Simulation summary

r²SCAN predicts that a substitutional Sc impurity at the Ba site (ScBa) in Ba2LaRuO6 (space group R-3) (on 1 of 6 sublattice sites) (remark: not the ground state) has a total spin moment per cell of 8 μB and a maximum site-projected spin moment of 1.698 μB.
HSE gives a sheet of SnInSbTe4 (space group R3m) (1 layer) a calculated bandgap of 0.60 eV.
optB88-vdW gives MgGa2 (0001) (space group P63/mmc) (3.4 Å thick) (remark: doubtful: it includes the strain energy of another functional's geometry) a γ_surf of 1.31 J/m^2.
Measurements on bulk Ti2Rh (phase not stated) find a band gap of 0 eV (a metal, no gap). HISS gives Ti2Rh (110) (space group I4/mmm) (6.4 Å thick) a calculated bandgap of 0.00 eV.
GGA-PBEsol predicts that ordered Mg0.4Cd0.6S0.8Te0.2 (11-20) (space group R3m) (8.3 Å thick) has a γ_surf of 0.39 J/m^2.
SOGGA predicts that Nb2V2C3 (space group C2/m) has an electronic density of states near the Fermi level (within about 0.2 eV) of 0.523 states/eV per atom.
SG4 gives TiCu9 (space group C2/m) an electronic density of states near the Fermi level (within about 0.4 eV) of 0.431 states/eV per atom.
r²SCAN gives Mg2SnGe3O6 (space group Cm) a mean nearest-neighbour (NN) distance of tin for a coordination number of 4 of 2.211 Å and a mean nearest-neighbour (NN) distance of germanium for a coordination number of 4 of 2.023 Å.
GGA-PBEsol gives Rb2ZrSb2 (space group Ibam) a mean atomic volume of 42.2 Å^3/atom.
rev-vdW-DF2 predicts that Sc2Zn3Al (10-10) (space group P63/mmc) (9.1 Å thick) has an electronic density of states near the Fermi level (within about 0.2 eV) of 1.029 states/eV per atom.
GGA-PBEsol gives SrBe2PAs (space group I4mm) a C13 of 36.62 GPa, a C33 of 122.2 GPa, a C44 of 24.79 GPa, a Poisson's ratio (Hill) of 0.276, an aggregate compressional wave velocity VP of 5.428 km/s and a polycrystalline transverse sound velocity of 3.021 km/s.
r²SCAN gives Cu5NiSe8 (space group F-43m) a density of 6.337 g/cm^3, an average nearest-neighbor distance of 2.356 Å, an a-axis lattice constant of 10.19 Å and a mean nearest-neighbour (NN) distance of copper for a coordination number of 4 of 2.451 Å.
sX-LDA gives a nanosheet of ordered Hf0.75Ti0.25SSe (remark: doubtful) an ionization potential (IP) of 6.37 eV.
HSE gives a substitutional Co impurity at the Ti site (CoTi) (site 2 of 2) in ZnPbTi4N2 (space group P-6m2) (on 1 of 16 sublattice sites) (remark: doubtful: it includes the strain energy of another functional's geometry) a substitution energy of 3.01 eV.
GGA-PBEsol gives SrNi4Cu8 (space group I4/mmm) an electronic density of states near the Fermi level (within about 0.4 eV) of 0.633 states/eV per atom, a G_Hill of 55.81 GPa, a VRH Young's modulus of 147.1 GPa, a C11 of 246.0 GPa, a C12 of 49.84 GPa and a C13 of 91.90 GPa.
r²SCAN gives the (001) surface of La2CrO6 (space group C2/c) (4.0 Å film) an ionization potential (IP) of 5.57 eV.